| formula | functional | atomic volume [Å3/atom] |
|---|---|---|
| B3 beryllium monosulfide | r2SCAN meta-GGA | 14.5 |